Q: What does DFT (r2SCAN) give for Sc<sub>4</sub>V<sub>23</sub>NiGe<sub>24</sub> (space group C2)?
A: The incompressibility is 139 GPa.